First-principles data

We ran r2SCAN+rVV10 on the band of the bend of OH bonded to Si (mixed with the Si-O stretch of OH bonded to Si; motion of the slab's own bonds; 3 modes per cell) at the reacting site before the step O-HfBr3* + H2O → O-HfBr2(OH)* + HBr (earlier: HfBr4 binds at O-H and loses Br as HBr) on α-cristobalite SiO2(101) with 4.9 single silanols per nm² (1.6 nm² cell) (remark: less sure, as it couples to atoms that were held) and found that its band composition (share of the assigned motion) is 56 %.